Computed values

- MgSnN2 (space group R3m), +3% biaxial strain in the (11-20) plane: LDA (remark: without LO-TO splitting) highest optical phonon frequency at Γ 644 1/cm